Computed values

Hg substituting for Al in AlB2P3 (Cmc21) (1 in 12) was studied in GGA-PBE, where its substitution energy equals 2.47 eV. Mg substituting for Cd (site 3 of 4) in Cd6SSe5 (R3) (1 in 12) was studied in r²SCAN, where its substitution energy equals -1.41 eV. Hf_Zr in SnTiZr2N4Cl4 (Fmm2) (1/6 substitution) was studied in vdW-DF-C09 (remark: doubtful: it includes the strain energy of another functional's geometry), where its substitution energy equals -0.12 eV. Si substituting for Sb in pyrargyrite Ag3SbS3 (R3c) (1 in 4) was studied in GGA-PBEsol, where its substitution energy equals 0.28 eV. Sb substituting for Te in Pt2S2SeTe (Pm) (1 in 8) was studied in GGA-PBE (remark: doubtful: it includes the strain energy of another functional's geometry), where its substitution energy equals 0.07 eV. Within PBE+D3(BJ), I substituting for S in WS2 (P63/mmc) (1 in 16) is found to have a substitution energy of 2.40 eV. Within SevenNet-0+D3(BJ) (machine-learned potential), P_Te in In4TeSe2S (P3m1) (1/4 substitution) is found to have a substitution energy of 0.79 eV. Ta_Mo in 2H-MoS2 (1/8 substitution) was studied in PET-OMat-S (machine-learned potential) (remark: doubtful: it includes the strain energy of another functional's geometry), where its substitution energy equals -0.45 eV. Within SevenNet-0 (machine-learned potential), Nb_Ti in FeB-type TiB (1/16 substitution) is found to have a substitution energy of 0.14 eV. Sb_Sn in CoSnO2 (R-3m) (1/7 substitution) was studied in r²SCAN (remark: doubtful: it includes the strain energy of another functional's geometry), where its substitution energy equals 0.64 eV. Within SevenNet-l3i5 (machine-learned potential), O_C in Zr4C3N (Pm-3m) (1/12 substitution) is found to have a substitution energy of -3.89 eV. Al_Co in rutile CoF2 (1-in-8 doping, with -1.6% equibiaxial strain parallel to (001)) was studied in GGA-PBEsol (remark: doubtful), where its substitution energy equals -5.55 eV. Sb_Si in Be2SiGeAs4 (I-4) (1/5 substitution) was studied in GGA-PBE, where its substitution energy equals 1.53 eV. Within GGA-PBE, Sb substituting for S in a sheet of GaS (1 in 18) is found to have a substitution energy of 2.54 eV. Within r2SCAN+D3(BJ), H substituting for F in Cs3AlF6 (Fm-3m) (1 in 24) is found to have a substitution energy of 5.24 eV. Bi_Ti (site 3 of 3) in Ti3SrBa2O9 (P3m1) (1/6 substitution) was studied in GGA-PBE, where its substitution energy equals 7.55 eV. Pb_Cd in Sn2CdAu (P-3m1) (1/9 substitution) was studied in GGA-PBEsol, where its substitution energy equals 0.33 eV. Within r²SCAN, Ba_K in CaK2C2O6 (R-3m) (1/8 substitution) (remark: doubtful) is found to have a substitution energy of 1.02 eV. Sb_W in ordered W0.5Mo0.5Se2 (P-6m2) (1/4 substitution) was studied in GGA-PBE (remark: doubtful: it includes the strain energy of another functional's geometry), where its substitution energy equals 4.41 eV. Within PBE+D3(BJ), Hg substituting for Ga (site 2 of 4) in Ga4TeSe2S (P3m1) (1 in 16) is found to have a substitution energy of 1.07 eV. Within GGA-PBEsol, Zr_Nb (site 3 of 3) in NbTaCN (Pm) (1/6 substitution) is found to have a substitution energy of -1.30 eV. In substituting for Tl in NaTlO2 (R-3m) (1 in 7) was studied in GGA-PBE (remark: doubtful: it includes the strain energy of another functional's geometry), where its substitution energy equals -2.24 eV. Hg_In in zincblende InP (F-43m) (1/16 substitution) was studied in SCAN (remark: doubtful: it includes the strain energy of another functional's geometry), where its substitution energy equals 1.66 eV. Within LDA, Sb_Si (next to 4 Al, 2 In and 3 Mg) in Al2InMgSi2 (Pmn21) (1/8 substitution) is found to have a substitution energy of 0.12 eV. Cu_Ir in IrRu5 (R32) (1/4 substitution) was studied in PET-OMat-S (machine-learned potential), where its substitution energy equals 1.26 eV. Within rev-vdW-DF2, Tl substituting for Pb (site 3 of 3) in MgPb3O4 (P4mm) (1 in 12) is found to have a substitution energy of 1.51 eV. Al_Ge (site 5 of 15) in ordered Sn0.0625Ge0.9375 (P3m1) (1/45 substitution) was studied in GGA-PBEsol, where its substitution energy equals 0.26 eV. Within GGA-PBEsol, Ru_Co in AlCo (R-3m) (1/16 substitution) is found to have a substitution energy of -0.08 eV. Within PET-OMAD-S (machine-learned potential), I_Te (3-fold site) in rhombohedral Sb2Te3 (1/21 substitution) (remark: doubtful: it includes the strain energy of another functional's geometry) is found to have a substitution energy of -0.35 eV. Ga substituting for Si (site 2 of 3) in Ge7Si3 (Cm) (1 in 9) was studied in LDA (remark: doubtful: it includes the strain energy of another functional's geometry), where its substitution energy equals 0.19 eV. Cl_O (site 3 of 3) in low-temperature Li3AsO4 (1/16 substitution) was studied in MACE-MPA-0 (machine-learned potential), where its substitution energy equals 2.69 eV. S_N in ZrTaCN (P4/mmm) (1/8 substitution) was studied in MACE-MPA-0 (machine-learned potential), where its substitution energy equals 1.98 eV.